{"formula": "transition-state structure for H diffusing into Mo3Si(110) (Si termination)", "case": "the least strongly bound of 10.3 H/nm² adsorbed atoms (7 per cell), the others staying on the surface, on the path between its preferred site in the top 2.15 Å and its preferred site 2.15 to 4.3 Å below the surface", "xc": "rev-vdW-DF2", "largest shift in a host atom's position caused by all hydrogen atoms in the cell [Å]": 0.22, "H-induced host strain energy (supercell total for all H atoms) [eV]": 0.98}
{"formula": "transition-state structure for N diffusing into NiAl(100) (Al termination)", "case": "weakest-bound atom of a 4.5 atoms/nm² N adlayer (3 per supercell), between its preferred adsorption site and its preferred subsurface site in the top 2.15 Å, others still adsorbed", "xc": "rev-vdW-DF2", "largest shift in a host atom's position caused by all nitrogen atoms in the cell [Å]": 0.87, "N-induced host strain energy (supercell total for all N atoms) [eV]": 1.29}
{"formula": "atomic O on the Al-terminated γ-TiAl(110) surface", "case": "indices of the four-atom cell, the most weakly bound atom of an adsorbed layer of 10.2 O atoms/nm² (7 per cell), with the others left on the surface, most stable site", "xc": "rev-vdW-DF2", "largest shift in a host atom's position caused by all oxygen atoms in the cell [Å]": 0.48, "O-induced host strain energy (supercell total for all O atoms) [eV]": 1.65}
{"formula": "subsurface S interstitial in TiN(100)", "case": "1.4 × 10¹⁴ S atoms/cm², most stable position in the 2.15–4.3 Å depth range", "xc": "rev-vdW-DF2", "remark": "a host atom moved far off its site; metastable, as a structure with a displaced host atom lies over 1 eV lower", "maximal displacement magnitude among host atoms [Å]": 1.40, "host-lattice distortion energy E_dist [eV]": 6.30}